According to hybrid DFT (HSE06), a neutral cobalt antisite on the platinum site (CoPt) (5-fold site) in Ca2CoPt3Si4 (space group P-4m2, No. 115) (supercell of 30 atoms) (remark: doubtful: the cells may be in different spin or electronic states, so their differences needn't come from the stated change) has a mean density of states in a window of roughly ±0.4 eV centred on E_F of 0.336 states/eV per atom, a spin polarisation in the vicinity of the Fermi level of -1.97 %, a net magnetic moment of the simulation cell (spin only) of 6.248 μ_B and a maximum local spin moment of 1.826 μ_B.

According to DFT-LDA, a phosphorus dopant on a sulfur site (PS) (site 1 of 4) in TiMo3S4Se4 (space group P3m1, No. 156) (substituted fraction x = 1/16) has a mean density of states in a window of roughly ±0.4 eV centred on E_F of 0.211 states/eV per atom.